Simulation summary

Compound, System, Theory, Remark, Result
"bare Si(100), with buckled dimers (p(2×2))", "C atom (bonded to 3 H and O) of intact adsorbed MeOH, coverage 0.85 per nm²", r2SCAN ΔSCF on r2SCAN+rVV10 geometries, "less sure, as electrons probably drifted into a level that the hole pulls down", "EB(C 1s) (adsorbate-free surface E_vac = 0, calibrated to one experimental line) 292.30 eV"
Ru(0001)-(1×1)-H with H in all fcc hollows, "C atom (in C4HF6; bonded to 3 F and C) of reacted hexafluorobutadiene (turned into C4HF6 (with H from the slab, on Ru)), coverage 0.99 per nm²", RPBE ΔSCF on r2SCAN+rVV10 geometries, "its lab check passed, but had no case like this; other products may be lower", BE(C 1s) relative to the Fermi edge with single-line experimental calibration 290.99 eV
OH-terminated α-cristobalite SiO2(101) bearing 4.9 single Si–OH groups per square nanometer, "C atom (in C2H6InO3; bonded to 3 H and In) of the adsorbed product of the step O-InMe2* + O3 → O-InMe(CH2-OOOH)* (earlier: InMe3 binds at O-H and loses Me as CH4), coverage 0.61 per nm²", PBEsol ΔSCF on r2SCAN+rVV10 geometries, "its lab check passed, but had no case like this; the product may have lower forms", "EB(C 1s) (adsorbate-free surface E_vac = 0, calibrated to one experimental line) 289.50 eV"
"bare, unpassivated amorphous InGaZnO4", "C atom (bonded to 3 H and Si; one of 3 alike) of intact adsorbed SiMe3(NMe2), coverage 0.86 per nm²", r2SCAN ΔSCF on r2SCAN+rVV10 geometries, "its lab check passed, but had no case like this; one small patch, and a learned potential made the glass", "EB(C 1s) (adsorbate-free surface E_vac = 0, calibrated to one experimental line) 290.02 eV"
gaseous (bis(trimethylsilyl)amido)diethylindium (InEt2(hmds)), "C atom (bonded to 3 H and C; one of 2 alike), isolated molecule", HSE06 ΔSCF on r2SCAN+rVV10 geometries, "its lab check passed, but lacked some of these elements", "EB(C 1s) (E_vac = 0, calibrated to one experimental line) 290.24 eV; shift in C 1s core ionisation energy relative to carbon attached to 4 H in CH4 gas -0.60 eV"
adsorbate-free W(110), "C atom (in C5MoO5; bonded to O and Mo, and to 3 W of the surface; one of 2 alike) of reacted Mo(CO)6 (split into C5MoO5 (on W) and CO (on W)), coverage 0.88 per nm²", r2SCAN ΔSCF on r2SCAN+rVV10 geometries, "its lab check passed, but had no case like this; other products may be lower", BE(C 1s) relative to the Fermi edge with single-line experimental calibration 284.37 eV
bare NiAl(110), "C atom (in C5CrO5; bonded to Cr, and to 2 Ni and 2 Al of the surface) of reacted Cr(CO)6 (split into C5CrO5 (on Al and Ni) and CO (on Ni)), coverage 1.08 per nm²", r2SCAN ΔSCF on r2SCAN+rVV10 geometries, "its lab check passed, but had no case like this; other products may be lower", BE(C 1s) relative to the Fermi edge with single-line experimental calibration 282.69 eV
"Mo(110), with half a layer of O in threefold hollows (2×1)", "C atom (in C8H8O2Ru; bonded to H, 2 C and Ru; one of 2 alike) of reacted tricarbonyl(1,3-cyclohexadiene)ruthenium (split into C8H8O2Ru (on Mo and O) and CO (on Mo)), coverage 0.89 per nm²", r2SCAN ΔSCF on r2SCAN+rVV10 geometries, "its lab check passed, but had no case like this; other products may be lower", BE(C 1s) relative to the Fermi edge with single-line experimental calibration 283.69 eV
(3NH2 + NH3)/AlN(0001) with one adsorbate on each top-layer Al, "C atom (in C4HF5; bonded to 2 F and C) of reacted hexafluorobutadiene (split into C4HF5 (with H from the slab, on N) and F (with no bond to the surface)), coverage 1.00 per nm²", HSE06 ΔSCF on r2SCAN+rVV10 geometries, "its lab check passed, but had no case like this; the slab has an unscreened polarization field; the slab's own field lowers the top's lines by roughly 0.55 eV against the substrate's; other products may be lower", "EB(C 1s) (adsorbate-free surface E_vac = 0, calibrated to one experimental line) 293.43 eV"
gaseous (3-aminopropyl)triethoxysilane (APTES), "C atom (bonded to 2 H and 2 C), isolated molecule", HSE06 ΔSCF on r2SCAN+rVV10 geometries, -, "EB(C 1s) (E_vac = 0, calibrated to one experimental line) 290.22 eV; shift in C 1s core ionisation energy relative to carbon attached to 4 H in CH4 gas -0.62 eV"
bare RuAl(110), "C atom (bonded to 3 H and C; one of 4 alike) of intact adsorbed SiH3(NiPr2), coverage 1.00 per nm²", RPBE ΔSCF on r2SCAN+rVV10 geometries, "its lab check passed, but had no case like this; at best metastable, as a reacted form is lower; the hole is probably overscreened in this small cell", BE(C 1s) relative to the Fermi edge with single-line experimental calibration 284.89 eV
bare (0001) surface of α-Al2O3, "C atom (bonded to N and 3 C; C-N 1.50 Å, C-C 1.52 to 1.53 Å) of intact adsorbed W(NtBu)2(NMe2)2, coverage 0.73 per nm²", HSE06 ΔSCF on r2SCAN+rVV10 geometries, "its lab check passed, but had no case like this", "EB(C 1s) (adsorbate-free surface E_vac = 0, calibrated to one experimental line) 291.40 eV"
(-111)-oriented monoclinic HfO2 after surface hydroxylation (2.3 × 10¹⁴ terminal and 2.3 × 10¹⁴ bridging OH groups/cm²), "C atom (bonded to 3 H and N; one of 3 alike) of intact adsorbed NMe3, coverage 0.76 per nm²", HSE06 ΔSCF on r2SCAN+rVV10 geometries, "its lab check passed, but had no case like this", "EB(C 1s) (adsorbate-free surface E_vac = 0, calibrated to one experimental line) 290.56 eV"
adsorbate-free Ir(111), "C atom (bonded to H and 2 C, and to Ir of the surface; one of 2 alike) of intact adsorbed MgCp2, coverage 0.98 per nm²", PBEsol ΔSCF on r2SCAN+rVV10 geometries, "its lab check passed, but had no case like this; partly dissociated, with a bond stretched by over 18%", BE(C 1s) relative to the Fermi edge with single-line experimental calibration 284.07 eV
β-Ga2O3 (010) surface without adsorbates, "C atom (in C2H5S; bonded to 3 H and C) of reacted EtSH (split into C2H5S (on Ga) and H (on O)), coverage 0.73 per nm²", r2SCAN ΔSCF on r2SCAN+rVV10 geometries, "its lab check passed, but had no case like this; the surface is metastable, as it has a lower form; other products may be lower", "EB(C 1s) (adsorbate-free surface E_vac = 0, calibrated to one experimental line) 290.67 eV"
"clean NiSi(010) (Pnma setting, b the shortest axis)", "C atom (bonded to 3 H and C; one of 2 alike) of intact adsorbed acetylacetone (enol), coverage 0.89 per nm²", RPBE ΔSCF on r2SCAN+rVV10 geometries, "its lab check passed, but had no case like this; the thin slab distorts; the surface is metastable, as it has a lower form", BE(C 1s) relative to the Fermi edge with single-line experimental calibration 285.14 eV